Computed values

formula  symmetry  case  theory  RPBE band gap [eV]
rhombohedral Au3AsSe3  R3c, #161  compare: mixture  RPBE  1.44